Calculated properties

Task: estimate the r2SCAN result for Mo2 Ni3 Pt4 (C2/m).
Answer: imaginary part of the interband dielectric function at 0.5 eV 61, imaginary part of the interband dielectric function at 0.75 eV 67, imaginary part of the interband dielectric function at 1 eV 60, imaginary part of the interband dielectric function at 1.25 eV 55, imaginary part of the interband dielectric function at 1.5 eV 49 and imaginary part of the interband dielectric function at 2 eV 48

Q: What does r2SCAN give for Ir2 La6 N1 Rh1 (R3)?
A: The imaginary part of the interband dielectric function at 3 eV is 14 and the imaginary part of the interband dielectric function at 5 eV is 7.9.

Q: What does r2SCAN give for Nb2 Sn1 Ti1 (P4/mmm)?
A: The imaginary part of the interband dielectric function at 0.5 eV is 58, the imaginary part of the interband dielectric function at 0.75 eV is 50, the imaginary part of the interband dielectric function at 1 eV is 39, the imaginary part of the interband dielectric function at 1.25 eV is 37, the imaginary part of the interband dielectric function at 1.5 eV is 32 and the imaginary part of the interband dielectric function at 2 eV is 26.

Q: What does r2SCAN give for Al4 In1 La2 Zn3 (P-4m2)?
A: The imaginary part of the interband dielectric function at 0.5 eV is 39, the imaginary part of the interband dielectric function at 0.75 eV is 40, the imaginary part of the interband dielectric function at 1 eV is 36, the imaginary part of the interband dielectric function at 1.25 eV is 38, the imaginary part of the interband dielectric function at 1.5 eV is 29 and the imaginary part of the interband dielectric function at 2 eV is 29.

Q: What does r2SCAN give for Ag1 In5 Sr2 (Cmcm)?
A: The imaginary part of the interband dielectric function at 0.5 eV is 52, the imaginary part of the interband dielectric function at 0.75 eV is 49, the imaginary part of the interband dielectric function at 1 eV is 37, the imaginary part of the interband dielectric function at 1.25 eV is 32, the imaginary part of the interband dielectric function at 1.5 eV is 33 and the imaginary part of the interband dielectric function at 2 eV is 24.

Task: estimate the r2SCAN result for F1 Ge1 La1 (Cmcm).
Answer: imaginary part of the interband dielectric function at 3 eV 9.1 and imaginary part of the interband dielectric function at 5 eV 7.2

Task: estimate the r2SCAN+rVV10 result for P1 Pt1 Sr2 (P21/m).
Answer: imaginary part of the interband dielectric function at 0.5 eV 10, imaginary part of the interband dielectric function at 0.75 eV 8.6, imaginary part of the interband dielectric function at 1 eV 8.2, imaginary part of the interband dielectric function at 1.25 eV 6.2, imaginary part of the interband dielectric function at 1.5 eV 5.8 and imaginary part of the interband dielectric function at 2 eV 16

Task: estimate the r2SCAN result for HoRu2Si2 (I4/mmm).
Answer: imaginary part of the interband dielectric function at 0.5 eV 37, imaginary part of the interband dielectric function at 0.75 eV 31, imaginary part of the interband dielectric function at 1 eV 20, imaginary part of the interband dielectric function at 1.25 eV 15, imaginary part of the interband dielectric function at 1.5 eV 9.5 and imaginary part of the interband dielectric function at 2 eV 15

Task: estimate the r2SCAN result for Sc5Sn3S (P63/mcm).
Answer: imaginary part of the interband dielectric function at 0.5 eV 52, imaginary part of the interband dielectric function at 0.75 eV 31, imaginary part of the interband dielectric function at 1 eV 25, imaginary part of the interband dielectric function at 1.25 eV 17, imaginary part of the interband dielectric function at 1.5 eV 16 and imaginary part of the interband dielectric function at 2 eV 20

Task: estimate the r2SCAN result for SrCu4Au8 (I4/mmm).
Answer: imaginary part of the interband dielectric function at 3 eV 8.5 and imaginary part of the interband dielectric function at 5 eV 4.5

Q: What does r2SCAN give for Co3 Rh3 V2 (Pmmm)?
A: The imaginary part of the interband dielectric function at 3 eV is 23 and the imaginary part of the interband dielectric function at 5 eV is 7.1.

Q: What does r2SCAN give for ScNiRh2 (P4/mmm)?
A: The imaginary part of the interband dielectric function at 0.5 eV is 45, the imaginary part of the interband dielectric function at 0.75 eV is 56, the imaginary part of the interband dielectric function at 1 eV is 63, the imaginary part of the interband dielectric function at 1.25 eV is 52, the imaginary part of the interband dielectric function at 1.5 eV is 34 and the imaginary part of the interband dielectric function at 2 eV is 18.

Task: estimate the r2SCAN result for Ca2Zn4AlGe3 (P-4m2).
Answer: imaginary part of the interband dielectric function at 0.5 eV 14, imaginary part of the interband dielectric function at 0.75 eV 15, imaginary part of the interband dielectric function at 1 eV 14, imaginary part of the interband dielectric function at 1.25 eV 15, imaginary part of the interband dielectric function at 1.5 eV 12 and imaginary part of the interband dielectric function at 2 eV 22

Task: estimate the r2SCAN result for Ga1 Ir1 Nb14 (Cmmm).
Answer: imaginary part of the interband dielectric function at 3 eV 18 and imaginary part of the interband dielectric function at 5 eV 16

Q: What does r2SCAN give for O1 Sc2 Sn2 Y2 (I4/mmm)?
A: The imaginary part of the interband dielectric function at 0.5 eV is 30, the imaginary part of the interband dielectric function at 0.75 eV is 20, the imaginary part of the interband dielectric function at 1 eV is 16, the imaginary part of the interband dielectric function at 1.25 eV is 13, the imaginary part of the interband dielectric function at 1.5 eV is 14 and the imaginary part of the interband dielectric function at 2 eV is 18.

Task: estimate the r2SCAN result for Ag2 Pd1 Y1 (Cmcm).
Answer: imaginary part of the interband dielectric function at 0.5 eV 60, imaginary part of the interband dielectric function at 0.75 eV 42, imaginary part of the interband dielectric function at 1 eV 38, imaginary part of the interband dielectric function at 1.25 eV 28, imaginary part of the interband dielectric function at 1.5 eV 23 and imaginary part of the interband dielectric function at 2 eV 11

Q: What does r2SCAN give for Ge4 La3 Pd2 Zn2 (Immm)?
A: The imaginary part of the interband dielectric function at 3 eV is 14 and the imaginary part of the interband dielectric function at 5 eV is 8.7.

Q: What does r2SCAN give for Ba5PdAu4 (P4/mmm)?
A: The imaginary part of the interband dielectric function at 0.5 eV is 15, the imaginary part of the interband dielectric function at 0.75 eV is 8.3, the imaginary part of the interband dielectric function at 1 eV is 5.6, the imaginary part of the interband dielectric function at 1.25 eV is 5.8, the imaginary part of the interband dielectric function at 1.5 eV is 6.5 and the imaginary part of the interband dielectric function at 2 eV is 9.2.

Q: What does r2SCAN give for CaRhGa3 (I4mm)?
A: The imaginary part of the interband dielectric function at 3 eV is 7.2 and the imaginary part of the interband dielectric function at 5 eV is 6.3.

Task: estimate the r2SCAN result for P1 Pd1 Rh1 (F-43m).
Answer: imaginary part of the interband dielectric function at 3 eV 8.6 and imaginary part of the interband dielectric function at 5 eV 9.2

Q: What does r2SCAN+rVV10 give for Y6BiAs3P2 (C2/m)?
A: The imaginary part of the interband dielectric function at 0.5 eV is 4.7, the imaginary part of the interband dielectric function at 0.75 eV is 2.4, the imaginary part of the interband dielectric function at 1 eV is 7.2, the imaginary part of the interband dielectric function at 1.25 eV is 11, the imaginary part of the interband dielectric function at 1.5 eV is 12 and the imaginary part of the interband dielectric function at 2 eV is 10.

Task: estimate the r2SCAN result for Mo3 Ta1 (Cmmm).
Answer: imaginary part of the interband dielectric function at 3 eV 22 and imaginary part of the interband dielectric function at 5 eV 19

Q: What does r2SCAN give for Mg1 Sb1 Zr1 (P4/nmm)?
A: The imaginary part of the interband dielectric function at 3 eV is 18 and the imaginary part of the interband dielectric function at 5 eV is 12.

Q: What does r2SCAN+rVV10 give for NaCl-type ThSe?
A: The imaginary part of the interband dielectric function at 0.5 eV is 25, the imaginary part of the interband dielectric function at 0.75 eV is 41, the imaginary part of the interband dielectric function at 1 eV is 46, the imaginary part of the interband dielectric function at 1.25 eV is 19, the imaginary part of the interband dielectric function at 1.5 eV is 10 and the imaginary part of the interband dielectric function at 2 eV is 4.6.